At the transition-state theory on PBEsol with r2SCAN+rVV10's prefactor level, a single Zn adatom at a close-packed step of Ag(100) (remark: the same calculation in r2SCAN+rVV10 missed its lab check on barriers) shows a terrace diffusion hop rate per path at 25 °C of 220000 s⁻¹, a terrace diffusion hop rate per path at 100 °C of 6.4e+06 s⁻¹, a terrace diffusion hop rate per path at 250 °C of 3e+08 s⁻¹ and a terrace diffusion hop rate per path at 400 °C of 2.5e+09 s⁻¹.